| crystal | space group | case | functional | remark | result |
|---|---|---|---|---|---|
| iridium (Ir) | Fm$\bar{3}$m | P_Ir at the 60° 1/2⟨110⟩ dislocation, b = 1/2⟨110⟩, ξ ∥ ⟨110⟩, (111) glide plane, defect repeated periodically every 8.1 Å along the line | RPBE on PBEsol geometries | the same calculation in r2SCAN missed its lab check in other metals | binding energy to the dislocation (positive if they attract) 1.41 eV |
| silicon (Si) | Fd$\bar{3}$m | Si-site In impurity at the 30-degree Shockley partial dislocation, Burgers vector 1/6⟨112⟩, line along ⟨110⟩, glide plane (111), core structure: glide set, with its core atoms paired along the line, one defect per 15.4 Å of line | DFT-r2SCAN | this method missed its lab check | binding energy to the dislocation (positive if they attract, charge -1) 0.50 eV; binding energy to the dislocation (positive if they attract, charge 0) 0.65 eV |
| Cu | Fm-3m | P on Cu's site at the 1/2⟨110⟩ 60° dislocation, Burgers vector 1/2⟨110⟩, line along ⟨110⟩, glide plane (111), one defect per 7.6 Å of line | DFT-PBEsol | the same calculation in r2SCAN missed its lab check | binding energy to the dislocation (positive if they attract) 0.28 eV |
| GaN | P63mc | interstitial H at the threading mixed (a+c) dislocation, Burgers vector 1/3⟨11-23⟩, line along [0001], glide plane (1-100), lowest core structure found, one defect per 10.4 Å of line | HSE06 on r²SCAN geometries | the same calculation in r2SCAN missed its lab check in Si; may not be converged with the cell's size | binding energy to the dislocation (positive if they attract, charge +1) 2.39 eV; binding energy to the dislocation (positive if they attract, charge -1) 3.64 eV |